DFT results

HSE06 hybrid DFT run on ZrNH [F-43m], (110) surface, 5.3 Å film finished: calculated energy band gap = 2.0 eV
PBEsol+DMFT run on Nb2CuCS2 [P3m1], Ta substituting for Nb (3-fold site), 1 in 8 finished: largest persistent d-electron local moment in the paramagnet = 0.107 Bohr magnetons, largest unscreened (instantaneous) d-shell local moment = 1.675 Bohr magnetons